First-principles data

At the r2SCAN+D3(BJ) level, BiSb3S2Se4 (space group Pm) shows a mean distance from Sb to its 6 nearest neighbours of 2.886 Å and a mean distance from Bi to its 6 nearest neighbours of 2.944 Å.